Task: estimate the PBEsol on r2SCAN+rVV10 geometries result for a perovskite SrTiO3/CaHfO3 (001) superlattice (1 and 1 cation planes in turn, stress-free, space group Pc, pseudocubic axes a ≤ b) (remark: not checked against measurements).
Answer: mean Born effective charge of Ti along a 6.03 e, mean Born effective charge of Ti along b 6.03 e, mean Born effective charge of Ti along c 5.80 e, mean Born effective charge of Hf along a 5.69 e, mean Born effective charge of Hf along b 5.69 e and mean Born effective charge of Hf along c 6.31 e

Q: What does transition-state theory on optB88-vdW//r2SCAN+rVV10 give for AsH3 adsorbed on bare Si(100) slab with buckled Si–Si dimers in p(2×2) periodicity (in-plane cell area 1.18 nm²) (remark: not checked against measurements)?
A: The Arrhenius activation energy of molecular desorption (250 °C) is 0.75 eV, the log10 of the rate constant of molecular desorption in s⁻¹ (150 °C) is 6.5, the log10 of the rate constant of molecular desorption in s⁻¹ (250 °C) is 8.2, the log10 of the rate constant of molecular desorption in s⁻¹ (350 °C) is 9.4 and the log10 of the rate constant of molecular desorption in s⁻¹ (450 °C) is 10.2.

Task: estimate the LDA on r2SCAN+rVV10 geometries result for a free-standing (001) film of 6 cation layers cut from polar orthorhombic (Pca21) Hf0.5Zr0.5O2 (polar axis c, Hf and Zr in alternate planes, with 2 HF taken up on each face per 26 Å² cell, faces named by its polarization as cut) (remark: not checked against measurements; the film left that phase as it relaxed, and what it became depends on the search; rough, as the bare film leaves this phase).
Answer: energy change from the bare film (per HF taken up, negative if favorable) -2.637 eV

Task: estimate the DFT (r2SCAN) result for a substitutional fluorine impurity (F_O) in an amorphous oxide of In and Zn in the atomic ratio 5:1 (on a threefold O site with In neighbors at 2.10, 2.11 and 2.15 Å in the pristine host, Fermi energy at the conduction band edge, with respect to ½F2 and ½O2) (remark: a learned potential made the glass; not checked against measurements; one site in one model; may include the glass's own relaxation).
Answer: formation energy (charge +1) -1.77 eV

Q: What does scalar-relativistic r2SCAN give for an isolated pair of neutral Ne and Se atoms (lowest electronic state found, head-on collision, by centre-of-mass energy) (remark: not checked against measurements)?
A: The distance of closest approach (at 1 eV) is 2.123 Å, the distance of closest approach (at 3 eV) is 1.753 Å, the distance of closest approach (at 10 eV) is 1.370 Å, the distance of closest approach (at 30 eV) is 1.114 Å, the distance of closest approach (at 100 eV) is 0.869 Å and the distance of closest approach (at 300 eV) is 0.660 Å.

Task: estimate the scalar-relativistic PBE0 result for an isolated pair of neutral O and Sn atoms (lowest electronic state found, head-on collision, by centre-of-mass energy) (remark: not checked against measurements).
Answer: distance of closest approach (at 1 eV) 1.425 Å, distance of closest approach (at 3 eV) 1.385 Å, distance of closest approach (at 10 eV) 1.289 Å, distance of closest approach (at 30 eV) 1.139 Å, distance of closest approach (at 100 eV) 0.904 Å and distance of closest approach (at 300 eV) 0.678 Å

Q: What does RPBE//r2SCAN+rVV10 give for the reaction AsH3(g) → AsH2* + H* (dissociative adsorption; AsH2 goes to the Si atom and H to the Sb atom) at the two atoms of one dimer (bare Si and bare Sb) on clean Si(001)-(2×1) surface (in-plane supercell area 2.36 nm²) (remark: not checked against measurements; the adsorbed state is at another site)?
A: The adsorption energy before reaction (negative if bound) is -0.35 eV.

Task: estimate the PBEsol on rescaled r2SCAN geometries result for an unsupported nanowire of diameter 1.31 nm with its axis along [111], made of Ag (metallic silver) (Fm-3m, #225) (55 atoms/cell).
Answer: density of states at the Fermi level 0.324 states/(eV atom)